First-principles data

| formula | symmetry | system | functional | result |
|---|---|---|---|---|
| ferroelectric NbLiO3 | - | Ag_Li | DFT-HSE06 | nearest-neighbour Ag–O distance, charge state +4 1.97 Å; magnitude of the Ag displacement from its lattice site for defect charge +4 0.24 Å; nearest-neighbour Ag–O distance, charge state +3 2.00 Å; magnitude of the Ag displacement from its lattice site for defect charge +3 0.18 Å; nearest-neighbour Ag–O distance, charge state +2 2.14 Å; magnitude of the Ag displacement from its lattice site for defect charge +2 0.11 Å |
| cubic Sc2O3 | - | Ag_Sc, on the 8a site with 6 O neighbours at a mean 2.12 Å | DD-RSH-CAM | nearest-neighbour Ag–O distance, charge state -1 2.19 Å; magnitude of the Ag displacement from its lattice site for defect charge -1 0.00 Å; nearest-neighbour Ag–O distance, charge state -2 2.33 Å; magnitude of the Ag displacement from its lattice site for defect charge -2 0.27 Å |
| HfZrO4 | P-1 | Ag on Hf's site, an ordered alloy | DFT-HSE06 | nearest-neighbour Ag–O distance, charge state +1 1.95 Å; magnitude of the Ag displacement from its lattice site for defect charge +1 0.64 Å; nearest-neighbour Ag–O distance, charge state -1 1.94 Å; magnitude of the Ag displacement from its lattice site for defect charge -1 0.72 Å; nearest-neighbour Ag–O distance, charge state -2 2.06 Å; magnitude of the Ag displacement from its lattice site for defect charge -2 0.51 Å |